MgNiH3 (Pm-3m), at: R
functional: r2SCAN, harmonic
lowest phonon frequency at the R point (r2SCAN, imaginary modes reported as negative): -200 cm^-1